Simulation summary

Calculations on Al₆CuRu₂ in C2/c with DFT (PBEsol) yield a density of states N(E) averaged over approximately EF ± 0.4 eV of 0.475 states/eV per atom, a G_VRH of 32.22 GPa, a Young's modulus (Voigt–Reuss–Hill average) of 88.45 GPa, a maximum zone-centre phonon frequency ω_max of the modelled cell of 337.4 1/cm, a ΔE relative to the Immm configuration of -0.593 meV/atom and an isotropic Poisson ratio (VRH) of 0.372. With r2SCAN meta-GGA, we obtain for Co2Si-type dinickel germanide a density of states N(E) averaged over approximately EF ± 0.4 eV of 0.436 states/eV per atom. Calculations on YPd2Bi in Pm-3m with DFT (PBEsol) (remark: doubtful) yield a density of states N(E) averaged over approximately EF ± 0.4 eV of 0.364 states/eV per atom. With r2SCAN meta-GGA, we obtain for GaCr₄Te₄Se₄ in F4̄3m (constrained to the Mo₄GaTe₄Se₄ lattice) a density of states N(E) averaged over approximately EF ± 0.4 eV of 0.365 states/eV per atom, a spin polarization near the Fermi level of 70.25 % and a maximum spin magnetic moment on a single atom of 2.508 μ_B.